Computed values

[DFT-r2SCAN] RuCoB2 (Pmn21) (remark: the magnetic order is undecided): maximum local magnetic moment = 0.62 μB, saturation magnetization = 0.00 T, abs(P(E_F)) = 0.00 %, energy gain of the FM state over the most stable alternative spin configuration = -4 meV per magnetic atom
[r2SCAN+U] VMgO2 (P4mm): maximum local magnetic moment = 2.19 μB, saturation magnetization = 0.00 T, energy gain of the FM state over the most stable alternative spin configuration = -282 meV per magnetic atom
[DFT-r2SCAN] NbAlO3 (P-1): maximum local magnetic moment = 0.14 μB, saturation magnetization = 0.00 T
[DFT-r2SCAN] Cr2TiSiB4 (Pmmm): maximum local magnetic moment = 1.10 μB, saturation magnetization = 0.00 T, abs(P(E_F)) = 0.00 %, energy gain of the FM state over the most stable alternative spin configuration = -11 meV per magnetic atom